Formula  Symmetry  System  Theory  Remark  Result
(110)-oriented TiMnRhCo surface  F-43m  8.4 Å film  r²SCAN  doubtful  DOS near EF (about ±0.2 eV) 0.597 states/eV per atom; spin polarization near the Fermi level -19.54 %; highest spin moment of any atom 3.936 μ_B
Ca2Pt7GaSi3  I-4m2  As at the Si position (5-fold site), 1 in 6  r²SCAN  -  substitution energy E_sub 0.9 eV
Ca2BiSb  R3m  neutral Bi self-interstitial, 32-atom cell  r²SCAN  -  DOS near EF (about ±0.4 eV) 0.259 states/eV per atom
(0001)-oriented Ca4Ag2Ga surface  R-3m  8.3 Å film  HSE  -  DOS near EF (about ±0.2 eV) 0.593 states/eV per atom